First-principles data

Task: estimate the DD-r²SCAN result for a C dopant on an O site (CO) in HfO2 (Pca2_1) (O site with Hf coordination number 4 and average bond distance 2.18 Å, supercell moment 0 μB for charge +2, 1 μB for charge +1, metastable atomic arrangement for charge +1) (remark: it has rearranged away from the named sites; from an extrapolated curve; such barriers missed their lab check, and real ones can be far lower).
Answer: classical capture barrier from the configuration-coordinate curves (electron capture at charge +2) 0.16 eV